Calculated properties

Al2NP (P3m1) by r2SCAN+D3(BJ) -> E_f -0.6 eV per atom